Task: estimate the DFT-HSE06 result for a Si vacancy near the SiO2/4H-SiC(11-20) interface (interface 1, 5.3 Å deep in SiC (4H polytype), site with C coordination number 4) (remark: one site in one model; this method missed its lab check).
Answer: isotropic C-13 hyperfine parameter of the atom with the largest spin population, charge -1 43.0 MHz